Relaxed structures from a DFT study of a Ge vacancy near the interface of SiO2 on Si0.5Ge0.5(001) strained to Si

They can include metastable forms and reference structures, such as a clean host or a free molecule. Learned potentials proposed many of the starting structures, and made any amorphous part.

A periodic cell (Ge43H6O69Si89, charge +2), relaxed in r2SCAN:
207
Lattice="10.8886 0 0 0 10.8886 0 0.5626 0.159 30.5215" pbc="T T T"
O 2.865 8.14 0.177
O 8.381 2.646 0.292
Si 4.396 4.132 0.625
Si 1.69 7.061 0.601
Si 3.94 9.3 0.647
Si 1.306 1.217 0.717
Si 7.281 1.518 0.775
Si 7.492 7.325 0.785
Si 9.13 9.087 0.752
Si 9.454 3.764 0.856
Si 2.806 5.375 1.899
Si 8.309 5.473 2.027
Ge 0.13 8.212 1.981
Ge 5.619 8.203 1.99
Si 2.802 10.857 2.028
Ge 5.708 2.776 2.06
Ge 0.111 2.612 2.208
Si 8.278 10.798 2.151
Ge 4.201 6.731 3.347
Ge 4.213 1.369 3.376
Si 1.539 4.061 3.421
Ge 9.71 6.777 3.449
Si 1.482 9.527 3.446
Si 7.009 4.128 3.486
Si 6.88 9.537 3.52
Ge 9.618 1.247 3.586
Si 2.886 2.736 4.83
Si 2.869 8.155 4.785
Si 8.307 8.167 4.84
Si 8.308 2.743 4.896
Ge 0.173 5.383 4.878
Ge 5.552 5.387 4.882
Ge 5.526 10.888 4.906
Ge 0.14 10.776 4.969
Ge 6.959 6.8 6.248
Si 4.155 9.495 6.246
Ge 1.547 1.349 6.254
Ge 6.954 1.378 6.297
Si 4.194 4.028 6.299
Si 9.663 4.054 6.273
Ge 1.562 6.791 6.253
Si 9.607 9.464 6.322
Ge 0.149 2.72 7.687
Si 2.872 5.396 7.686
Si 8.291 5.39 7.654
Ge 0.153 8.146 7.712
Ge 5.565 8.189 7.672
Si 2.844 10.825 7.677
Si 8.271 10.844 7.702
Ge 5.572 2.714 7.771
Ge 4.184 1.242 9.146
Ge 9.627 1.341 9.087
Si 1.547 4.044 9.068
Si 6.985 4.1 9.109
Ge 9.627 6.736 9.071
Ge 4.197 6.794 9.099
Si 1.528 9.517 9.099
Si 6.93 9.511 9.103
Si 2.892 2.726 10.487
Si 8.276 2.723 10.511
Ge 11.014 5.334 10.47
Si 2.854 8.173 10.531
Si 8.282 8.159 10.458
Ge 11.03 10.845 10.503
Ge 5.625 5.476 10.561
Ge 5.516 10.694 10.646
Ge 1.485 6.759 11.84
Si 9.603 9.49 11.828
Ge 1.577 1.331 11.873
Ge 6.87 1.372 11.897
Si 4.221 4.09 11.876
Si 9.636 4.052 11.89
Ge 6.975 6.916 12.012
Si 4.168 9.283 12.168
Si 2.944 5.496 13.225
Ge 10.95 8.125 13.221
Si 8.222 10.81 13.169
Ge 11.084 2.74 13.302
Si 8.34 5.439 13.322
Ge 5.548 2.802 13.384
Si 2.857 10.866 13.39
Ge 4.349 7.272 14.21
Ge 9.546 1.29 14.54
Si 1.642 4.133 14.648
Si 1.397 9.479 14.584
Si 6.963 9.486 14.644
Si 6.973 4.202 14.735
Ge 4.176 1.4 14.839
Ge 9.663 6.783 14.776
Ge 5.745 5.96 15.875
Si 2.838 8.219 15.882
Si 10.891 10.764 15.892
Si 8.341 2.736 15.999
Ge 11.145 5.395 16.087
Si 8.267 8.222 16.076
Ge 5.624 10.835 16.123
Si 3.045 3.021 16.219
O 1.072 0.896 16.59
Si 4.236 4.745 17.204
Si 10.099 3.633 17.26
Si 1.84 6.63 17.334
Si 7.29 1.205 17.422
Si 3.979 9.609 17.354
Si 9.4 9.799 17.402
Si 0.826 2.023 17.735
O 2.322 2.68 17.697
Ge 6.936 7.172 17.762
O 3.064 5.683 17.872
O 8.385 10.98 17.924
H 3.084 10.602 18.01
O 5.23 4.197 18.358
H 9.706 4.047 18.615
O 1.111 7.32 18.612
O 6.73 2.034 18.707
O 9.941 8.99 18.708
Si 5.354 8.57 18.892
O 11.231 1.24 19.057
Si 6.327 3.492 19.31
O 7.63 4.462 19.438
O 9.628 6.44 19.434
Si 10.655 7.709 19.425
Si 8.057 6.025 19.657
O 5.962 9.874 19.696
O 4.784 7.54 20.033
Si 10.907 1.267 20.648
O 5.669 3.283 20.744
O 11.105 8.168 20.9
O 9.312 1.174 20.973
O 4.685 0.862 21.171
O 0.6 2.66 21.184
O 7.762 6.368 21.22
Si 5.641 10.456 21.19
O 0.702 10.814 21.261
O 3.178 2.95 21.534
Si 4.574 7.71 21.645
Si 4.675 2.404 21.669
O 7.034 10.904 21.843
O 1.578 5.009 21.908
Si 10.947 9.455 21.879
O 3.058 7.282 21.99
O 4.893 9.264 22.002
Si 8.596 0.235 22.103
Si 1.721 3.386 22.089
O 9.352 9.69 22.079
O 5.562 6.756 22.485
Si 7.045 6.149 22.674
Si 2.347 6.096 22.832
O 6.998 4.582 23.095
O 5.252 2.555 23.172
O 0.779 9.173 23.282
O 8.776 0.909 23.551
O 1.435 2.884 23.592
O 3.492 5.249 23.606
O 7.77 6.968 23.866
Si 6.229 3.508 24.05
O 1.385 6.724 23.959
H 1.914 3.266 24.334
Si 0.692 8.088 24.474
O 10.059 7.75 24.813
O 7.233 2.557 24.881
Si 8.108 1.199 24.987
O 5.356 4.336 25.137
Si 3.941 5.105 25.143
Si 8.614 7.22 25.225
O 7.191 10.811 25.435
O 2.769 4.196 25.815
O 4.073 6.554 25.834
O 1.403 8.675 25.782
O 9.324 1.445 26.025
O 8.738 5.815 26.043
O 7.963 8.364 26.179
O 5.443 8.828 26.216
Si 6.889 9.553 26.42
H 2.868 10.63 26.453
O 0.782 2.667 26.667
Si 4.56 7.652 26.92
Si 2.176 9.446 26.969
Si 10.174 2.226 27.144
Si 2.058 3.549 27.114
O 9.391 3.607 27.513
Si 8.993 5.184 27.511
O 3.266 8.382 27.574
O 3.147 2.607 27.85
O 5.317 4.151 27.933
O 6.927 10.159 27.936
O 5.433 6.838 28.032
O 1.646 4.754 28.104
O 1.112 9.925 28.104
O 10.205 6.026 28.224
O 5.409 1.448 28.286
O 10.364 1.172 28.377
O 7.631 5.35 28.366
Si 4.594 2.82 28.526
Si 6.043 5.451 28.602
Si 6.182 0.217 29.008
Si 0.605 5.514 29.065
Si 11.022 10.753 29.083
O 9.904 9.739 29.708
O 1.428 6.702 29.804
H 7.74 7.247 29.882
O 5.125 10.201 29.855
O 7.271 0.887 29.998
O 4.43 3.127 30.119
H 2.45 2.278 30.247
O 10.937 4.46 30.156
O 5.762 5.384 30.215
O 0.928 0.322 30.422

A periodic cell (Ge43H6O69Si89, charge +1, net moment 1 μB), relaxed in r2SCAN:
207
Lattice="10.8886 0 0 0 10.8886 0 0.5626 0.159 30.5215" pbc="T T T"
O 2.852 8.168 0.148
O 8.371 2.674 0.267
Si 4.391 4.154 0.628
Si 1.68 7.09 0.585
Si 3.923 9.33 0.632
Si 1.3 1.244 0.716
Si 7.274 1.547 0.765
Si 9.44 3.79 0.849
Si 7.481 7.35 0.788
Si 9.121 9.106 0.753
Si 2.791 5.402 1.869
Si 8.306 5.495 2.021
Ge 0.123 8.234 1.965
Ge 5.598 8.243 1.965
Si 2.796 10.885 2.016
Ge 5.712 2.808 2.051
Si 8.263 10.825 2.128
Ge 0.091 2.637 2.194
Ge 4.176 6.775 3.321
Ge 4.208 1.404 3.361
Si 1.531 4.091 3.397
Ge 9.71 6.798 3.443
Si 1.466 9.556 3.433
Si 7.009 4.154 3.489
Si 6.861 9.57 3.501
Ge 9.603 1.264 3.57
Si 2.88 2.777 4.801
Ge 5.543 5.446 4.831
Si 2.835 8.184 4.764
Si 8.29 8.197 4.8
Ge 5.515 0.041 4.889
Si 8.308 2.755 4.885
Ge 0.18 5.401 4.863
Ge 0.127 10.811 4.944
Ge 1.536 1.389 6.226
Si 4.191 4.103 6.242
Ge 6.959 6.83 6.221
Si 4.119 9.541 6.206
Ge 6.95 1.399 6.301
Si 9.683 4.057 6.252
Ge 1.545 6.821 6.268
Si 9.585 9.488 6.282
Si 8.315 5.403 7.59
Ge 5.534 8.239 7.594
Si 2.816 10.874 7.647
Ge 0.16 2.737 7.69
Ge 5.573 2.826 7.698
Si 2.883 5.429 7.675
Ge 10.977 8.178 7.688
Si 8.271 10.836 7.69
Ge 4.164 1.395 9.02
Ge 9.622 1.339 9.077
Si 1.552 4.092 9.068
Si 7.024 4.15 9.072
Ge 4.25 6.83 9.078
Ge 9.556 6.758 9.084
Si 1.483 9.531 9.054
Si 6.889 9.501 9.074
Si 2.847 8.213 10.444
Ge 5.534 10.915 10.437
Si 2.949 2.828 10.476
Si 8.296 2.756 10.477
Ge 11.024 5.401 10.457
Ge 5.935 5.764 10.52
Si 7.937 7.901 10.479
Ge 10.945 10.774 10.499
Ge 1.57 1.346 11.819
Si 4.389 4.239 11.837
Ge 1.544 6.785 11.847
Si 9.428 9.323 11.796
Si 4.196 9.551 11.827
Ge 6.91 1.4 11.878
Si 9.647 4.085 11.868
Ge 5.711 8.177 13.091
Si 2.956 5.437 13.235
Ge 10.928 8.105 13.195
Si 8.208 10.779 13.162
Ge 11.083 2.722 13.284
Si 8.352 5.388 13.348
Si 2.88 10.878 13.333
Ge 5.579 2.827 13.359
Ge 9.613 1.218 14.481
Si 1.458 9.427 14.53
Si 1.634 4.079 14.629
Ge 4.342 6.854 14.581
Si 6.927 9.507 14.655
Ge 4.189 1.402 14.799
Si 7.025 4.131 14.772
Ge 9.648 6.777 14.771
Si 2.836 8.161 15.926
Si 10.949 10.706 15.86
Si 8.405 2.631 15.962
Ge 11.158 5.365 16.079
Ge 5.837 5.716 16.135
Si 8.273 8.23 16.098
Si 3.049 2.991 16.219
Ge 5.622 10.876 16.157
O 1.089 0.885 16.552
Si 10.104 3.595 17.237
Si 3.981 9.598 17.341
Si 7.331 1.153 17.423
Si 4.253 4.601 17.367
Si 1.854 6.579 17.379
Si 9.453 9.744 17.381
Si 0.825 1.985 17.717
O 2.321 2.637 17.698
Ge 6.962 7.179 17.8
O 3.079 5.626 17.907
O 8.425 10.918 17.919
H 3.053 10.547 18.017
O 5.042 3.98 18.643
H 9.664 4.005 18.58
O 6.821 2.008 18.711
O 1.133 7.228 18.682
O 10.012 8.958 18.704
Si 5.339 8.556 18.891
O 0.351 1.181 19.034
Si 6.35 3.402 19.394
O 7.58 4.471 19.42
Si 10.668 7.666 19.448
O 9.631 6.406 19.462
Si 8.051 6.02 19.671
O 5.93 9.859 19.715
O 4.746 7.532 20.031
Si 10.96 1.227 20.629
O 5.888 3.098 20.892
O 11.087 8.13 20.936
O 9.37 1.176 20.992
O 0.715 2.604 21.142
Si 5.66 10.409 21.226
O 0.74 10.77 21.25
O 4.67 0.791 21.296
O 7.786 6.324 21.253
O 3.295 2.989 21.504
Si 4.576 7.667 21.647
Si 4.743 2.347 21.748
O 7.072 10.888 21.817
O 1.611 4.972 21.902
Si 10.968 9.433 21.895
O 3.054 7.274 22.013
O 4.965 9.193 22.05
Si 8.624 0.249 22.11
Si 1.813 3.353 22.055
O 9.385 9.708 22.13
O 5.541 6.657 22.447
Si 7.038 6.107 22.686
Si 2.345 6.073 22.835
O 7.015 4.549 23.142
O 5.233 2.529 23.281
O 0.808 9.155 23.298
O 8.753 0.958 23.548
O 1.546 2.814 23.551
O 3.49 5.243 23.623
O 1.353 6.683 23.947
O 7.706 6.97 23.883
Si 6.23 3.503 24.113
H 1.992 3.218 24.303
Si 0.674 8.052 24.47
O 10.024 7.738 24.759
Si 8.112 1.206 25.003
O 7.234 2.565 24.96
O 5.365 4.37 25.174
Si 3.939 5.118 25.161
Si 8.588 7.218 25.218
O 7.205 10.804 25.428
O 2.77 4.201 25.824
O 4.052 6.576 25.835
O 1.357 8.6 25.81
O 9.345 1.431 26.026
O 8.727 5.811 26.029
O 7.965 8.365 26.188
O 5.444 8.838 26.207
Si 6.891 9.557 26.423
H 2.806 10.604 26.367
O 0.779 2.682 26.667
Si 4.554 7.672 26.918
Si 2.143 9.433 26.95
Si 10.174 2.233 27.148
Si 2.054 3.561 27.123
O 9.377 3.609 27.499
Si 8.983 5.188 27.501
O 3.265 8.41 27.567
O 3.138 2.618 27.859
O 5.299 4.173 27.93
O 6.922 10.175 27.931
O 5.43 6.855 28.023
O 1.642 4.773 28.102
O 1.098 9.942 28.084
O 10.199 6.034 28.198
O 5.409 1.47 28.262
O 10.365 1.19 28.386
O 7.621 5.359 28.353
Si 4.59 2.835 28.529
Si 6.035 5.466 28.6
Si 6.173 0.24 29
Si 0.595 5.538 29.058
Si 11.023 10.766 29.085
O 9.902 9.756 29.703
O 1.411 6.736 29.782
O 5.104 10.232 29.833
H 7.732 7.263 29.885
O 7.261 0.916 29.984
O 4.441 3.136 30.119
O 10.922 4.487 30.144
H 2.432 2.313 30.246
O 5.755 5.403 30.208
O 0.947 0.331 30.408

A periodic cell (Ge43H6O69Si89), relaxed in r2SCAN:
207
Lattice="10.8886 0 0 0 10.8886 0 0.5626 0.159 30.5215" pbc="T T T"
O 2.865 8.162 0.137
O 8.382 2.67 0.255
Si 4.401 4.153 0.626
Si 1.693 7.086 0.584
Si 3.936 9.322 0.63
Si 1.314 1.237 0.708
Si 9.131 9.098 0.743
Si 7.285 1.544 0.76
Si 9.449 3.785 0.845
Si 7.493 7.344 0.778
Si 2.803 5.398 1.864
Ge 5.722 2.804 2.042
Si 8.316 5.491 2.012
Ge 0.133 8.229 1.957
Ge 5.614 8.235 1.958
Si 2.809 10.878 2.007
Si 8.275 10.818 2.114
Ge 0.106 2.633 2.181
Ge 4.194 6.767 3.316
Ge 4.22 1.399 3.352
Si 1.545 4.084 3.39
Ge 9.721 6.792 3.437
Si 1.478 9.551 3.425
Si 7.021 4.149 3.482
Si 6.877 9.563 3.494
Ge 9.618 1.255 3.556
Si 2.851 8.179 4.749
Si 2.891 2.767 4.793
Ge 5.555 5.434 4.83
Si 8.307 8.194 4.796
Ge 5.53 0.036 4.875
Si 8.323 2.745 4.863
Ge 0.196 5.395 4.851
Ge 0.144 10.808 4.934
Ge 1.548 1.384 6.228
Si 9.699 4.043 6.232
Si 4.197 4.088 6.241
Ge 1.564 6.818 6.25
Ge 6.972 6.825 6.214
Si 4.125 9.544 6.191
Ge 6.963 1.399 6.285
Si 9.607 9.487 6.279
Si 8.336 5.384 7.562
Ge 5.539 8.241 7.571
Si 2.829 10.869 7.649
Ge 0.172 2.733 7.689
Ge 5.585 2.806 7.69
Si 2.89 5.422 7.665
Ge 11.011 8.174 7.673
Si 8.287 10.844 7.673
Ge 4.181 1.377 9.036
Si 7.028 4.148 9.049
Ge 9.592 6.747 9.037
Si 6.91 9.502 9.04
Ge 9.631 1.341 9.085
Si 1.56 4.087 9.074
Ge 4.253 6.829 9.051
Si 1.504 9.524 9.067
Si 7.941 7.852 10.388
Ge 5.554 10.878 10.448
Si 2.974 2.834 10.48
Si 8.299 2.773 10.478
Ge 11.019 5.393 10.459
Ge 5.99 5.812 10.457
Si 2.879 8.201 10.456
Ge 10.942 10.756 10.504
Ge 1.574 1.349 11.822
Si 4.424 4.278 11.828
Ge 1.545 6.782 11.846
Si 9.397 9.286 11.781
Ge 6.915 1.401 11.874
Si 9.578 4.159 11.893
Si 4.279 9.469 11.866
Ge 5.828 8.023 13.145
Si 2.968 5.445 13.241
Ge 10.916 8.095 13.194
Si 8.192 10.757 13.161
Ge 11.053 2.749 13.264
Si 8.199 5.552 13.312
Si 2.909 10.848 13.32
Ge 5.59 2.843 13.356
Ge 9.604 1.217 14.461
Si 1.448 9.429 14.523
Si 1.629 4.081 14.617
Ge 4.317 6.872 14.628
Si 6.908 9.498 14.677
Ge 4.191 1.408 14.789
Si 7.038 4.158 14.766
Ge 9.63 6.767 14.776
Si 10.941 10.713 15.848
Si 8.399 2.634 15.947
Si 2.807 8.173 15.953
Ge 11.157 5.369 16.075
Si 8.287 8.245 16.111
Si 3.044 2.995 16.209
Ge 5.82 5.703 16.156
Ge 5.618 10.889 16.166
O 1.087 0.887 16.545
Si 10.1 3.593 17.225
Si 7.33 1.163 17.418
Si 4.237 4.598 17.382
Si 1.841 6.578 17.391
Si 3.967 9.617 17.352
Si 9.456 9.759 17.387
Si 0.822 1.989 17.705
O 2.318 2.637 17.694
Ge 6.952 7.19 17.79
O 3.066 5.626 17.926
O 8.427 10.934 17.929
H 3.057 10.561 18.059
H 9.655 3.998 18.57
O 6.822 2.018 18.714
O 5.009 3.965 18.671
O 1.123 7.217 18.706
O 10.023 8.981 18.72
Si 5.337 8.563 18.884
O 0.358 1.183 19.03
Si 6.34 3.406 19.392
O 7.56 4.485 19.419
O 9.614 6.42 19.465
Si 10.658 7.674 19.451
Si 8.03 6.037 19.658
O 5.932 9.861 19.722
O 4.752 7.54 20.038
Si 10.961 1.229 20.618
O 5.898 3.097 20.901
O 11.072 8.129 20.949
O 9.372 1.18 20.987
O 0.715 2.603 21.143
Si 5.661 10.413 21.226
O 0.738 10.772 21.249
O 4.668 0.794 21.305
O 7.775 6.331 21.251
O 3.298 2.993 21.505
Si 4.58 7.675 21.648
Si 4.747 2.35 21.748
O 7.07 10.897 21.824
O 1.613 4.975 21.893
Si 10.964 9.438 21.894
Si 1.814 3.356 22.049
O 3.055 7.284 22.015
Si 8.624 0.26 22.107
O 4.967 9.2 22.06
O 9.384 9.72 22.144
O 5.538 6.668 22.463
Si 7.037 6.114 22.683
Si 2.345 6.078 22.826
O 7.016 4.556 23.147
O 5.23 2.536 23.285
O 0.81 9.164 23.298
O 8.751 0.98 23.541
O 1.546 2.825 23.549
O 3.488 5.247 23.618
O 1.347 6.684 23.937
O 7.717 6.974 23.878
Si 6.229 3.51 24.113
H 1.997 3.233 24.296
Si 0.68 8.056 24.465
O 10.032 7.75 24.767
Si 8.113 1.214 24.999
O 7.23 2.57 24.965
O 5.364 4.379 25.172
Si 3.937 5.125 25.155
Si 8.595 7.221 25.214
O 7.212 10.805 25.418
O 2.769 4.205 25.816
O 4.048 6.582 25.83
O 1.378 8.598 25.8
O 9.346 1.436 26.021
O 8.737 5.813 26.022
O 7.968 8.365 26.184
O 5.449 8.839 26.198
Si 6.896 9.56 26.417
H 2.819 10.604 26.359
O 0.786 2.679 26.661
Si 4.561 7.673 26.912
Si 2.154 9.435 26.944
Si 10.181 2.232 27.144
Si 2.059 3.561 27.116
O 9.387 3.611 27.49
Si 8.994 5.19 27.496
O 3.275 8.415 27.565
O 3.149 2.619 27.844
O 5.311 4.169 27.92
O 6.927 10.179 27.921
O 5.44 6.852 28.009
O 1.648 4.772 28.094
O 1.102 9.946 28.068
O 10.211 6.037 28.187
O 5.412 1.466 28.255
O 7.63 5.359 28.341
O 10.37 1.187 28.376
Si 4.598 2.835 28.523
Si 6.044 5.464 28.593
Si 6.18 0.24 28.997
Si 0.604 5.538 29.055
Si 11.028 10.762 29.08
O 9.911 9.747 29.688
O 1.424 6.733 29.773
O 5.115 10.225 29.825
H 7.744 7.262 29.874
O 7.271 0.919 29.971
O 4.445 3.14 30.109
O 10.924 4.483 30.129
H 2.447 2.292 30.227
O 5.763 5.402 30.197
O 0.955 0.326 30.396

A periodic cell (Ge43H6O69Si89, charge -2), relaxed in r2SCAN:
207
Lattice="10.8886 0 0 0 10.8886 0 0.5626 0.159 30.5215" pbc="T T T"
O 2.87 8.121 0.154
O 8.385 2.626 0.274
Si 1.701 7.046 0.628
Si 1.328 1.208 0.742
Si 4.409 4.12 0.657
Si 3.943 9.279 0.662
Si 7.285 1.507 0.799
Si 7.513 7.315 0.789
Si 9.148 9.075 0.771
Si 9.453 3.742 0.871
Si 2.808 5.353 1.903
Si 8.319 5.456 2.027
Ge 0.143 8.193 1.997
Ge 5.626 8.178 1.979
Si 2.811 10.833 2.038
Ge 5.72 2.763 2.079
Ge 0.104 2.586 2.214
Si 8.278 10.78 2.151
Ge 4.22 1.344 3.398
Si 1.54 4.037 3.433
Ge 4.216 6.707 3.356
Si 7.026 4.116 3.51
Ge 9.715 6.752 3.466
Si 1.493 9.507 3.473
Si 6.88 9.509 3.523
Ge 9.62 1.216 3.603
Si 2.89 2.717 4.836
Si 2.883 8.127 4.782
Si 8.301 8.145 4.84
Si 8.317 2.714 4.899
Ge 0.178 5.355 4.889
Ge 5.561 5.367 4.893
Ge 5.532 10.853 4.917
Ge 0.144 10.757 4.981
Ge 1.55 1.337 6.276
Ge 6.962 1.346 6.305
Si 4.203 4 6.311
Si 9.663 4.023 6.291
Ge 1.583 6.77 6.256
Ge 6.967 6.78 6.274
Si 9.606 9.431 6.328
Si 4.151 9.464 6.268
Ge 0.152 2.699 7.709
Si 2.884 5.374 7.686
Si 8.297 5.352 7.661
Ge 0.154 8.112 7.691
Ge 5.565 8.167 7.691
Si 2.834 10.803 7.689
Si 8.274 10.807 7.707
Ge 5.578 2.671 7.766
Ge 9.624 1.305 9.11
Si 1.564 4.025 9.086
Si 6.972 4.06 9.117
Ge 9.649 6.709 9.068
Ge 4.207 6.75 9.125
Si 1.496 9.491 9.109
Si 6.949 9.475 9.13
Ge 4.187 1.214 9.16
Si 8.278 8.064 10.449
Si 2.913 2.718 10.504
Si 8.277 2.693 10.521
Ge 11.032 5.319 10.476
Si 2.833 8.155 10.507
Ge 10.998 10.807 10.545
Ge 5.679 5.449 10.556
Ge 5.506 10.658 10.655
Ge 1.575 1.325 11.885
Ge 6.87 1.329 11.921
Si 9.649 4.03 11.904
Si 4.211 4.126 11.894
Ge 1.509 6.731 11.873
Si 9.524 9.451 11.858
Ge 6.835 7.028 12.04
Si 4.147 9.232 12.153
Si 8.301 5.473 13.205
Ge 10.944 8.121 13.219
Ge 11.079 2.723 13.305
Si 3.051 5.601 13.303
Si 8.076 10.688 13.266
Ge 5.538 2.8 13.367
Si 2.868 10.843 13.377
Ge 4.609 7.649 14.235
Ge 9.5 1.244 14.498
Si 1.647 4.181 14.576
Si 1.385 9.489 14.593
Si 6.991 4.219 14.676
Ge 9.584 6.804 14.741
Si 6.643 9.359 14.678
Ge 4.167 1.409 14.846
Ge 5.741 5.965 15.805
Si 2.877 8.297 15.907
Si 10.861 10.775 15.874
Si 8.319 2.727 15.955
Ge 11.139 5.443 16.02
Si 8.213 8.291 16.068
Si 3.018 3.066 16.167
Ge 5.602 10.913 16.229
O 1.047 0.913 16.579
Si 4.239 4.772 17.136
Si 10.076 3.674 17.182
Si 1.859 6.669 17.274
Si 7.28 1.23 17.436
Si 3.922 9.695 17.436
Si 9.377 9.807 17.367
Si 0.799 2.075 17.676
O 2.295 2.723 17.663
Ge 6.91 7.164 17.723
O 3.071 5.706 17.841
O 8.382 0.109 17.95
O 5.215 4.192 18.32
H 3.068 10.604 18.258
H 9.666 4.078 18.542
O 1.113 7.3 18.598
O 9.962 9.032 18.708
O 6.8 2.078 18.768
Si 5.349 8.558 18.856
O 11.236 1.318 19.048
Si 6.321 3.534 19.281
Si 10.657 7.727 19.373
O 7.599 4.519 19.495
O 9.62 6.47 19.455
Si 8.028 6.097 19.623
O 6.001 9.832 19.724
O 4.791 7.545 20.055
Si 10.893 1.29 20.611
O 5.617 3.333 20.721
O 11.122 8.173 20.872
O 9.301 1.185 20.969
O 4.705 0.865 21.156
O 0.564 2.663 21.235
O 7.763 6.429 21.227
Si 5.653 10.447 21.173
O 0.688 10.836 21.238
Si 4.678 2.41 21.636
O 3.156 2.905 21.578
Si 4.586 7.73 21.644
Si 10.947 9.46 21.825
O 1.597 5.009 21.894
O 7.028 10.91 21.875
O 3.069 7.302 22.017
O 4.891 9.283 22.028
Si 8.596 0.234 22.083
Si 1.706 3.385 22.098
O 9.353 9.691 22.064
O 5.558 6.779 22.525
Si 7.053 6.182 22.656
Si 2.349 6.103 22.816
O 5.27 2.564 23.145
O 7.011 4.609 23.094
O 0.771 9.185 23.247
O 8.791 0.896 23.546
O 1.409 2.94 23.624
O 3.478 5.252 23.613
O 1.359 6.721 23.932
O 7.781 6.981 23.874
Si 6.239 3.518 24.018
H 1.921 3.324 24.344
Si 0.698 8.105 24.436
O 10.071 7.786 24.83
O 7.243 2.563 24.855
Si 8.116 1.203 24.969
O 5.36 4.329 25.119
Si 3.95 5.104 25.139
Si 8.626 7.236 25.225
O 7.196 10.82 25.439
O 1.45 8.69 25.725
O 2.782 4.2 25.827
O 4.089 6.553 25.828
O 9.333 1.456 26.008
O 8.763 5.831 26.043
O 7.971 8.376 26.183
O 5.451 8.829 26.22
Si 6.894 9.563 26.43
H 2.89 10.63 26.465
O 0.795 2.665 26.669
Si 4.57 7.648 26.921
Si 2.181 9.442 26.952
Si 10.182 2.223 27.141
Si 2.068 3.55 27.126
O 9.4 3.609 27.489
Si 9.006 5.188 27.511
O 3.265 8.372 27.557
O 3.158 2.607 27.85
O 5.324 4.144 27.921
O 6.929 10.164 27.939
O 5.441 6.828 28.025
O 1.084 9.911 28.05
O 1.646 4.756 28.102
O 10.218 6.022 28.222
O 5.409 1.435 28.272
O 7.632 5.341 28.342
O 10.364 1.157 28.355
Si 4.608 2.814 28.536
Si 6.048 5.439 28.612
Si 6.176 0.212 29.029
Si 0.608 5.504 29.09
Si 11.035 10.744 29.079
O 9.927 9.738 29.711
O 1.432 6.689 29.812
O 5.115 10.187 29.844
H 7.773 7.247 29.878
O 7.266 0.894 29.996
O 4.462 3.119 30.116
O 10.924 4.427 30.136
O 5.769 5.368 30.21
H 2.484 2.288 30.294
O 0.997 0.327 30.358
